Computed values

Calculations on Ca3Hg4Po [R-3m] with r2SCAN yield a root-mean-square Fermi velocity of 5.77 10⁵ m/s and a ratio of the middle to the lowest plasma frequency of 7.5. With r2SCAN, we obtain for rhombohedral HgPbPd3Se2 [R-3m, No. 166] a root-mean-square Fermi velocity of 4.37 10⁵ m/s and a ratio of the middle to the lowest plasma frequency of 1.2. Calculations on orthorhombic MnSiZr [Pnma, No. 62] with r2SCAN yield a root-mean-square Fermi velocity of 2.08 10⁵ m/s and an excess of the majority spin's squared plasma frequency over the minority's of 0.0 eV². With r2SCAN, we obtain for tetragonal Ge3Ta5 [I4/mcm, No. 140] a root-mean-square Fermi velocity of 3.11 10⁵ m/s. With r2SCAN, we obtain for Rh2BeSi [Fm-3m] a root-mean-square Fermi velocity of 7.27 10⁵ m/s. Calculations on orthorhombic B2IrY [Pnma, No. 62] with r2SCAN yield a root-mean-square Fermi velocity of 2.59 10⁵ m/s. Calculations on hexagonal AlC2Ta3 [P63/mmc, No. 194] with r2SCAN yield a root-mean-square Fermi velocity of 4.83 10⁵ m/s. With r2SCAN, we obtain for hexagonal S2SnTa [P63/mmc, No. 194] a root-mean-square Fermi velocity of 8.54 10⁵ m/s. With r2SCAN, we obtain for orthorhombic InTh [Pbcm, No. 57] a root-mean-square Fermi velocity of 2.48 10⁵ m/s.